DFT results

Task: estimate the PBE result for HfZrN in Cmmm (using the HfTiN cell parameters).
Answer: mean distance to the nearest neighbour 2.129 Å and mean distance from the Zr site to its 3 nearest neighbours 2.116 Å

Q: What does PBE give for Ca2BiTaO6 in P4/mmm (using the Sr2BiTaO6 cell parameters)?
A: The mean distance to the nearest neighbour is 2.245 Å and the mean distance from the Ca site to its 12 nearest neighbours is 3.030 Å.

Task: estimate the PBEsol result for Ba2RuSnO6 in C2/m (using the Sr2RuSnO6 cell parameters).
Answer: mean distance to the nearest neighbour 2.137 Å and mean distance from the Ba site to its 5 nearest neighbours 2.804 Å

Q: What does PBEsol give for Cu2YGaS4 in I-4 (using the Cu2InGaS4 cell parameters)?
A: The mean distance to the nearest neighbour is 2.300 Å and the mean distance from the Y site to its 4 nearest neighbours is 2.561 Å.

Task: estimate the rev-vdW-DF2 result for ordered Sn0.25Ge0.75Se0.75Te0.25 in Pm (+3.6% shear, axes [100] and [010]).
Answer: mean distance to the nearest neighbour 2.631 Å, shortest distance from Te to its first shell of neighbours 2.787 Å and longest distance from Te to its first shell of neighbours 3.374 Å

Q: What does PBEsol give for BaCdN2C2S2Cl2 in Pm (using the BaPbN2C2S2Cl2 cell parameters)?
A: The mean distance to the nearest neighbour is 1.875 Å and the mean distance from the Cd site to its 11 nearest neighbours is 3.064 Å.

Q: What does rev-vdW-DF2 give for CrTaS4 in P-6m2 ((0001) in-plane biaxial strain of +4.5%, no out-of-plane cell relaxation)?
A: The mean distance to the nearest neighbour is 2.429 Å, the shortest distance from Cr to its first shell of neighbours is 2.377 Å and the longest distance from Cr to its first shell of neighbours is 2.377 Å.

Task: estimate the LDA result for a sheet of GaSBr.
Answer: mean distance to the nearest neighbour 2.426 Å, height between the outermost atoms 5.510 Å, lattice constant a 3.487 Å, lattice constant b 4.943 Å and mean distance from the Ga site to its 6 nearest neighbours 2.461 Å

Task: estimate the PBE result for ZnIn2Se4 in I-42m (using the CdIn2Se4 cell parameters).
Answer: mean distance to the nearest neighbour 2.563 Å and mean distance from the Zn site to its 4 nearest neighbours 2.528 Å

Task: estimate the r2SCAN result for Mo2Ru2CP3 in P3m1 ((0001) in-plane biaxial strain of +2.25%, no out-of-plane cell relaxation).
Answer: mean distance to the nearest neighbour 2.351 Å, shortest distance from Ru to its first shell of neighbours 2.316 Å and longest distance from Ru to its first shell of neighbours 2.395 Å

Task: estimate the rev-vdW-DF2 result for Ge3C2 in Imm2 (using the Si3C2 cell parameters).
Answer: mean distance to the nearest neighbour 2.001 Å and mean distance from the Ge site to its first shell of neighbours 2.214 Å

Task: estimate the PBE result for PtCo in R-3m (using the RuCo cell parameters).
Answer: mean distance to the nearest neighbour 2.588 Å and mean distance from the Pt site to its 12 nearest neighbours 2.605 Å